| compound | space group | case | functional | Seebeck coefficient α for a doping density of 1e+18/cm³ at 900 K [μV/K] | Seebeck coefficient α for a doping density of 1e+19/cm³ at 900 K [μV/K] | Seebeck coefficient α for a doping density of 1e+20/cm³ at 900 K [μV/K] | Seebeck coefficient α for a doping density of 1e+21/cm³ at 900 K [μV/K] |
|---|---|---|---|---|---|---|---|
| tellurium dioxide (TeO$_2$) | Pmc2$_1$ | p-type conduction | r2SCAN + spin-orbit coupling | 741 | 542 | 346 | 160 |